We ran detailed balance with unit sticking on rev-vdW-DF2 on MoF$_{4}$ adsorbed on the Mo (110) facet (remark: this method missed its lab check on binding energies) and found that its log10 of the desorption rate constant in s⁻¹ (200 °C) is -26.1, its log10 of the desorption rate constant in s⁻¹ (300 °C) is -18.2 and its log10 of the desorption rate constant in s⁻¹ (400 °C) is -12.7.

We ran PBE0-D3(BJ)//ωB97X-D3(BJ) on gaseous BFBr2 (name: dibromofluoroborane) (remark: not checked against measurements) and found that its adiabatic electron affinity is 0.59 eV and its anion vertical detachment energy is 2.04 eV.

We ran HSE06 on r2SCAN geometries on an In atom (neighbours O at 2.08, 2.08, 2.13, 2.15 and 2.52 Å; nearest metal Ga at 3.14 Å; 2.33 Å from the defect) at an O vacancy (charge +1; the missing O was bonded to 2 In and 1 Ga; nearest metals Ga at 1.7 Å, In at 2.3 Å, In at 2.3 Å, Ga at 3.3 Å and Zn at 3.3 Å) in low-density amorphous InGaZnO$_{4}$ (4.75 g/cm³) (remark: not checked against measurements; a learned potential made the glass; this method's Ga and In couplings were 30 to 70% too small in two measured radicals; the isotropic part lacks core polarization; this form is never the stable one in HSE06) and found that its isotropic ¹¹⁵In hyperfine coupling is 389 MHz, its principal ¹¹⁵In hyperfine value (smallest in size) is 381 MHz, its principal ¹¹⁵In hyperfine value (middle in size) is 383 MHz and its principal ¹¹⁵In hyperfine value (largest in size) is 403 MHz.

When the reaction O-H* + Mo(PhEt)2 → O-Mo(PhEt)(PhEt·H)* (Mo(PhEt)2 = bis(ethylbenzene)molybdenum) at a full inhibitor layer of butylphosphonic acid (bound by BuPO3H2 + OH* → PC4H10O3* + H2O; 5.4 per nm²) on a-Al$_{2}$O$_{3}$ slab with 7.2 surface OH per nm² (1.11 nm² periodic slab model) is calculated with rev-vdW-DF2//r2SCAN+rVV10 (remark: not checked against measurements; a surface atom is drawn up, over an unknown barrier; crowded by its periodic images; from a constrained structure, not a true saddle; one patch of a glass that a learned potential made; the reference layer relaxed to a lower form; the slab has a lower form), the activation barrier (from the adsorbed state) is 16.59 eV.

We ran harmonic transition-state theory on rev-vdW-DF2 on ring-opening reaction of cyclo[CCCH$_{2}$CHCCCHCH$_{2}$]* to adsorbed CCHCH$_{2}$CCCH$_{2}$CHC over Rh(211) (remark: this method missed its lab check on barriers) and found that its log10 of the forward rate constant in s⁻¹ (200 °C) is 4.0, its log10 of the forward rate constant in s⁻¹ (300 °C) is 5.6, its log10 of the forward rate constant in s⁻¹ (400 °C) is 6.8 and its log10 of the backward rate constant in s⁻¹ (300 °C) is 1.3.

When a Ga atom (neighbours O at 1.89, 1.94, 1.94, 1.95 and 2.13 Å; nearest metal Zn at 2.80 Å; 1.7 Å from the defect) at an O vacancy (charge +2; the missing O was bonded to 2 Ga and 1 Zn; nearest metals Ga at 1.7 Å, Zn at 1.9 Å, Ga at 1.9 Å, Zn at 3.3 Å and In at 3.3 Å) in amorphous In-Ga-Zn oxide (In:Ga:Zn = 1:1:2) is calculated with r2SCAN ΔSCF (remark: not checked against measurements; a learned potential made the glass; the structure isn't a minimum in HSE06; includes a lasting rearrangement of the glass; without the cell's charged background, about 0.2 eV higher per unit of positive charge), the core-level Ga 2p binding-energy shift (relative to its element's mean in the defect-free film) is 0.44 eV.

When the band of the rock of CH3 bonded to N (mixed with the antisymmetric deformation of CH3 bonded to N; the 2nd highest in wavenumber of 5 such; one mode per cell) at the reacting site after the step O-H* + SiMe2(NMe2)2 → O-SiMe(NMe2)2* + CH4 on α-cristobalite SiO$_{2}$(101) with a single-silanol density of 4.9 nm⁻² (slab model with a cell area of 1.6 nm²) is calculated with DFT (PBEsol) (remark: not checked against measurements; the product may have lower forms), the infrared intensity (per cell, field normal to the surface) is 0.5 km/mol.

When Lu-doped monoclinic Hf$_{0.5}$Zr$_{0.5}$O$_{2}$ (P21/c) with Lu on 6.25% of cation sites and charge-compensating vacancies on 1.56% of O sites (epitaxially strained to the (001) plane of the polar phase at -2% biaxial strain, in its own lowest-energy orientation, single Hf$_{15}$Zr$_{15}$Lu$_{2}$O$_{63}$ SQS) is calculated with DFT (PBEsol) (remark: not checked against measurements), the mean static permittivity (at fixed strain) is 18.1, the static permittivity normal to the film (at fixed strain, with its long axis along the film's normal and its twofold axis in the film's plane) is 15.7, the mean optical permittivity is 5.10, the lowest principal static permittivity (at fixed strain) is 15.4, the middle principal static permittivity (at fixed strain) is 19.2 and the highest principal static permittivity (at fixed strain) is 19.8.

When Ta diffusion via vacancies in NW$_{2}$ (I4$_{1}$/amd, #141) (substitutional on the W site, paired with V_W) is calculated with r2SCAN meta-GGA (remark: not checked against measurements; may be off by 1 eV or more, as the host rearranges round the W vacancy; the host's order may not be its lowest; the ideal crystal is unstable in this method), the solute-vacancy binding energy (positive if they attract) is 0.73 eV.

We ran r2SCAN-D4//ωB97X-D3(BJ) on the gas-phase ion-pair formation e⁻ + GeH2F2 → GeHF2⁺ + H⁻ + e⁻ (remark: not checked against measurements) and found that its thermochemical threshold energy at 0 K is 11.80 eV.

When PdBi (P63/mmc) (r2SCAN structure) is calculated with LAK + Boltzmann transport with a constant mean free path (remark: the same calculation in r2SCAN missed its lab check), the apparent carrier density from the size of the mean Hall coefficient at 295 K is 4.54 ×10²² cm⁻³ and the Hall mobility at 295 K per nm of mean free path is 1.31 cm²/(V s).

When NiP3 (Im-3) (r2SCAN structure) is calculated with LAK, the ballistic conductance per area (across the (001) plane) is 0.326 ×10¹⁵ S/m², the ballistic conductance per area (across the (110) plane) is 0.347 ×10¹⁵ S/m² and the ballistic conductance per area (across the (111) plane) is 0.351 ×10¹⁵ S/m².

We ran r2SCAN + T-matrix and Boltzmann transport on Cr$_\text{B}$ in zinc-blende BP (F-43m, #216) (q = +1, S = 2/2, without phonon–carrier scattering, n$_{def}$ = 1×10²⁰ cm⁻³) (remark: this method missed its lab check on dopants that give free carriers; leaves out scattering by the defect's spin or reorientation) and found that its lattice thermal conductivity at 300 K (free paths limited by boundaries to 20 nm) is 25.4 W/(m K), its lattice thermal conductivity at 300 K (free paths limited by boundaries to 100 nm) is 52.7 W/(m K) and its lattice thermal conductivity at 300 K (free paths limited by boundaries to 1000 nm) is 84.3 W/(m K).

When Mo migration by the vacancy mechanism in Ta2N (P-31m) (on Ta's site, paired with a vacancy of Ta) is calculated with optB86b-vdW on r2SCAN geometries (remark: not checked against measurements; activation energies built on it missed their lab check), the migration barrier (within the (001) plane) is 3.56 eV, the upper bound on the migration barrier (in all three dimensions) is 4.32 eV and the top of the highest hop in which the guest moves (above the lowest guest-vacancy pair) is 3.37 eV.

When P42/nmc tetragonal ZrO$_{2}$, Gd on 18.8% of cation sites, compensating O vacancies on 4.69% of O sites (fully relaxed, single Zr$_{26}$Gd$_{6}$O$_{61}$ SQS) is calculated with HSE06 on r2SCAN+rVV10 geometries (remark: not checked against measurements; the polar phase is strongly distorted; a more distorted form of the stress-free polar phase is lower; nearer to cubic than to tetragonal; 4f levels left out), the highest filled level relative to the polar Pca21 phase's (aligned at the anions) is 0.03 eV and the lowest empty level relative to the polar Pca21 phase's (aligned at the anions) is 0.40 eV.

We ran r2SCAN-D4//ωB97X-D3(BJ) on gaseous RuOBr (name: bromooxoruthenium) (remark: not checked against measurements; a ground state's spin is unsure) and found that its adiabatic ionization energy is 9.24 eV, its vertical electron affinity is 1.95 eV and its adiabatic electron affinity is 2.39 eV.